Computed values

Task: estimate the RS-DDH result for HfSiO$_{4}$ (I4$_{1}$/amd) ((001) biaxial strain, ε = +1%).
Answer: calculated bandgap 7.94 eV
In the lab, unstrained HfSiO4 (amorphous) shows a band gap of 6.0 eV.

Task: estimate the HSE06+D3 result for C$_{14}$H$_{24}$Si$_{2}$ (C2/m) (remark: doubtful).
Answer: CBM effective mass 2.33 m_0